Simulation summary

Calculations on tetragonal Ca₂Pt₄CuGe₃ (P-4m2, #115) with r²SCAN yield a Pt–Ge nearest-neighbor distance of 2.42 Å, a Pt–Cu nearest-neighbor distance of 2.52 Å and a Ca–Pt nearest-neighbor distance of 3.16 Å.
Calculations on triclinic GdPSe₂S₂ (P-1, #2) with r2SCAN+rVV10 shifted to the HSE06 gap yield a long-wavelength limit of the optical refractive index n∞ of 2.45, an ε_inf of 6.00, a RI at 589 nm of 2.60, a long-wavelength refractive-index anisotropy of 0.161, a Δn at 589 nm of 0.202 and a direct-transition absorption onset at α = 1 × 10⁴ cm⁻¹ of 3.02 eV.